{"formula": "Fe5SiAs", "sg": "P4/mmm", "case": "(001)-plane biaxial strain: -2%", "xc": "DFT-LDA", "total magnetic moment per atom [μ_B/atom]": 1.18}
{"formula": "Au2TiAl", "sg": "P4/mmm", "xc": "optB86b-vdW", "total magnetic moment per atom [μ_B/atom]": 0.18}